First-principles data

Q: What does r²SCAN+rVV10 give for Si(111) with a full top-site H termination (one H per top Si atom) after adsorbing 1.7 HF per nm² (1.15 nm² cell) (remark: a rebuilt layer, which a real surface needn't reach; from a provisional projection)?
A: The mean ICOHP of the intact back bonds to Si before the modification (surface Si bonded to 1 H of the added atoms) is -5.55 eV and the mean ICOHP of the intact back bonds to Si after the modification (surface Si bonded to 1 H of the added atoms) is -5.66 eV.